low-density a-InGaZnO4 model with ρ = 4.75 g·cm⁻³, O atom (of a hydroxyl; neighbours Zn at 2.00 Å (which has 3 O), In at 2.20 Å (5 O), In at 2.36 Å (6 O); H at 0.966 Å; 0.97 Å from the defect) at interstitial H (charge -1; as a hydroxyl; nearest metals Zn at 2.4 Å, In at 2.7 Å, In at 2.8 Å, Zn at 2.9 Å and In at 2.9 Å) by DFT (r2SCAN) (remark: not checked against measurements; a learned potential made the glass; metals trap two of the electrons, and in HSE06 such forms are almost never as stable as charge +1; includes a lasting rearrangement of the glass; without the cell's charged background, about 0.2 eV higher per unit of positive charge; with the core hole its sign may differ) -> initial-state O 1s binding energy relative to the average for oxygen in the defect-free film 0.59 eV, initial-state O 1s core-level binding energy shift relative to the same atom in the defect-free structure 1.03 eV